Computed values

Calculations on the (001) surface of NOSc2 [C2/c] (4.4 Å film) with r2SCAN yield an average nearest-neighbor distance ⟨d_NN⟩ of 2.154 Å, a z_max − z_min of the slab's atomic positions of 2.196 Å and a shortest interatomic distance of 2.146 Å.
With r2SCAN, we obtain for the (110) surface of AgMgPdY [F-43m] (12.0 Å film) an average nearest-neighbor distance ⟨d_NN⟩ of 2.851 Å, a z_max − z_min of the slab's atomic positions of 9.822 Å and a shortest interatomic distance of 2.741 Å.
With PBEsol, we obtain for the (11-20) surface of InO3Sc [P63/mmc] (3.4 Å film) an average nearest-neighbor distance ⟨d_NN⟩ of 2.003 Å, a z_max − z_min of the slab's atomic positions of 2.086 Å and a shortest interatomic distance of 1.894 Å.
Calculations on a (110) surface slab of CoGaMnPt (about 8 Å thick, with Fe for the outermost Co) with PBEsol yield an average nearest-neighbor distance ⟨d_NN⟩ of 2.520 Å, a vertical height h between the lowest and highest atoms of 6.587 Å and a distance from a substituted site to the nearest host atom in the film of 2.448 Å.
Calculations on the (110) surface of full-Heusler AuBiSr2 (11.1 Å film) with HSE06 yield an average nearest-neighbor distance ⟨d_NN⟩ of 3.323 Å, a z_max − z_min of the slab's atomic positions of 8.640 Å and a shortest interatomic distance of 3.254 Å.
Calculations on the (010) surface of BaBr2HgO2Pb [Cm] (10.3 Å film) with HSE06 yield an average nearest-neighbor distance ⟨d_NN⟩ of 2.437 Å, a z_max − z_min of the slab's atomic positions of 9.420 Å and a shortest interatomic distance of 1.970 Å.
Calculations on the (11-20) surface of AuCMn2 [R-3m] (8.6 Å film) with PBEsol yield an average nearest-neighbor distance ⟨d_NN⟩ of 2.102 Å, a z_max − z_min of the slab's atomic positions of 7.073 Å and a shortest interatomic distance of 1.878 Å.
With r2SCAN, we obtain for the (11-20) surface of In5N4P [R3m] (3.6 Å film) an average nearest-neighbor distance ⟨d_NN⟩ of 2.095 Å, a z_max − z_min of the slab's atomic positions of 3.192 Å and a shortest interatomic distance of 2.047 Å.
Calculations on a (10-10) surface slab of GeNi2Zn2 (about 14 Å thick (on the ordered crystal's own axes), with Pd for the outermost Ni) with PBEsol yield an average nearest-neighbor distance ⟨d_NN⟩ of 2.399 Å, a vertical height h between the lowest and highest atoms of 12.77 Å and a distance from a substituted site to the nearest host atom in the film of 2.391 Å.
With PBEsol, we obtain for a (100) surface slab of Ca2SrZn2 (about 9 Å thick (on the ordered crystal's own axes), with Mg for the outermost Ca) an average nearest-neighbor distance ⟨d_NN⟩ of 2.829 Å, a vertical height h between the lowest and highest atoms of 7.129 Å and a distance from a substituted site to the nearest host atom in the film of 2.738 Å.
With r2SCAN, we obtain for the (001) surface of β-LiSn [I41/amd] (17.1 Å film) an average nearest-neighbor distance ⟨d_NN⟩ of 3.015 Å, a z_max − z_min of the slab's atomic positions of 15.34 Å and a shortest interatomic distance of 2.993 Å.
With r2SCAN, we obtain for the (110) surface of Ge2SnTe4 [C2/m] (11.6 Å film) an average nearest-neighbor distance ⟨d_NN⟩ of 2.745 Å, a z_max − z_min of the slab's atomic positions of 11.11 Å and a shortest interatomic distance of 2.611 Å.
Calculations on the (11-20) surface of CrI6TlV [P312] (3.5 Å film) with PBEsol yield an average nearest-neighbor distance ⟨d_NN⟩ of 2.649 Å and a shortest interatomic distance of 2.522 Å.
With r2SCAN+D3(BJ), we obtain for a sheet of HfZr2Se3Te3 [Cm] (2 layers) an average nearest-neighbor distance ⟨d_NN⟩ of 2.744 Å, a vertical height h between the lowest and highest atoms of 10.30 Å and an average layer-to-layer distance of 6.609 Å.
Calculations on a (010) surface slab of Fe2O7PV (about 8 Å thick ({11-20} on the underlying hexagonal axes), with S for the outermost O) with PBEsol yield an average nearest-neighbor distance ⟨d_NN⟩ of 1.717 Å, a vertical height h between the lowest and highest atoms of 8.159 Å and a distance from a substituted site to the nearest host atom in the film of 2.184 Å.
With HSE06, we obtain for the (11-20) surface of GeSe3Sn2 [P3m1] (4.1 Å film) an average nearest-neighbor distance ⟨d_NN⟩ of 2.666 Å, a z_max − z_min of the slab's atomic positions of 2.225 Å and a shortest interatomic distance of 2.579 Å.
Calculations on a freestanding sheet of SSe3SnTa [Pm] (4 layers) with r2SCAN+D3(BJ) yield an average nearest-neighbor distance ⟨d_NN⟩ of 2.563 Å, a vertical height h between the lowest and highest atoms of 21.19 Å and an average layer-to-layer distance of 6.031 Å.
With r2SCAN, we obtain for the (11-20) surface of C2Ge2Si3Sn [P3m1] (9.0 Å film) an average nearest-neighbor distance ⟨d_NN⟩ of 2.081 Å, a z_max − z_min of the slab's atomic positions of 8.444 Å and a shortest interatomic distance of 1.764 Å.
With HSE06, we obtain for the (100) surface of ScBiO3 [Pnma] (8.8 Å film) an average nearest-neighbor distance ⟨d_NN⟩ of 2.088 Å, a z_max − z_min of the slab's atomic positions of 7.652 Å and a shortest interatomic distance of 1.981 Å.
Calculations on the (001) surface of Al4Ge2RhY2 [I4/mmm] (9.8 Å film) with r2SCAN yield an average nearest-neighbor distance ⟨d_NN⟩ of 2.668 Å, a z_max − z_min of the slab's atomic positions of 6.966 Å and a shortest interatomic distance of 2.484 Å.
With r2SCAN, we obtain for the (100) surface of CaO2Y2 [I4/mmm] (5.8 Å film) an average nearest-neighbor distance ⟨d_NN⟩ of 2.433 Å, a z_max − z_min of the slab's atomic positions of 3.779 Å and a shortest interatomic distance of 2.152 Å.
Calculations on the (10-10) surface of FePTi [P-62m] (15.3 Å film) with PBEsol yield an average nearest-neighbor distance ⟨d_NN⟩ of 2.339 Å, a z_max − z_min of the slab's atomic positions of 14.26 Å and a shortest interatomic distance of 2.236 Å.
Calculations on a freestanding sheet of S4Sb6Se2Te3 [Cm] (2 layers) with r2SCAN+D3(BJ) yield an average nearest-neighbor distance ⟨d_NN⟩ of 2.775 Å, a vertical height h between the lowest and highest atoms of 17.01 Å and an average layer-to-layer distance of 9.863 Å.
With PBEsol, we obtain for a (11-20) surface slab of La2PdPt (about 8 Å thick ({110} on the underlying cubic axes), with Gd for the outermost La) an average nearest-neighbor distance ⟨d_NN⟩ of 2.793 Å, a vertical height h between the lowest and highest atoms of 6.336 Å and a distance from a substituted site to the nearest host atom in the film of 2.752 Å.
Calculations on the (100) surface of GaAl2PSb2 [Imm2] (10.5 Å film) with HSE06 yield an average nearest-neighbor distance ⟨d_NN⟩ of 2.453 Å, a z_max − z_min of the slab's atomic positions of 9.043 Å and a shortest interatomic distance of 2.313 Å.
Calculations on the (110) surface of HfTaC2 [P4/nmm] (6.8 Å film) with r2SCAN yield an average nearest-neighbor distance ⟨d_NN⟩ of 2.192 Å, a z_max − z_min of the slab's atomic positions of 4.692 Å and a shortest interatomic distance of 2.077 Å.
Calculations on the (101) surface of AgCoZr4 [P4/mcc] (8.3 Å film) with r2SCAN yield an average nearest-neighbor distance ⟨d_NN⟩ of 2.602 Å, a z_max − z_min of the slab's atomic positions of 6.926 Å and a shortest interatomic distance of 2.431 Å.
With HSE06, we obtain for the (001) surface of O3RuTi [P21/m] (13.4 Å film) an average nearest-neighbor distance ⟨d_NN⟩ of 1.965 Å, a z_max − z_min of the slab's atomic positions of 13.22 Å and a shortest interatomic distance of 1.834 Å.
Calculations on the (10-10) surface of hexagonal close-packed Sn (11.7 Å film) with PBEsol yield an average nearest-neighbor distance ⟨d_NN⟩ of 3.241 Å, a z_max − z_min of the slab's atomic positions of 9.384 Å and a shortest interatomic distance of 3.221 Å.
Calculations on a freestanding sheet of S6SnTiZr [R3] (2 layers) with rVV10 yield an average nearest-neighbor distance ⟨d_NN⟩ of 2.491 Å, a vertical height h between the lowest and highest atoms of 8.744 Å and an average layer-to-layer distance of 5.830 Å.
Calculations on the (100) surface of Co3Si [I4/mmm] (3.5 Å film) with PBEsol yield an average nearest-neighbor distance ⟨d_NN⟩ of 2.356 Å, a z_max − z_min of the slab's atomic positions of 1.916 Å and a shortest interatomic distance of 2.349 Å.
With r2SCAN, we obtain for the (110) surface of CaHf2N4Sc [Imma] (4.6 Å film) an average nearest-neighbor distance ⟨d_NN⟩ of 2.122 Å, a z_max − z_min of the slab's atomic positions of 2.881 Å and a shortest interatomic distance of 2.038 Å.